First-principles data

## diamond(100)-(2×1), with one H on each dimer atom, after replacing 4.0 H per nm² by Br, 1.01 nm² cell
r²SCAN+rVV10 results
remark: from a provisional projection
mean Br-C ICOHP for added Br bonded to 1 C: -6.20 eV
mean bromine–carbon bond order (ICOBI) for added bromine bound to 1 C: 0.91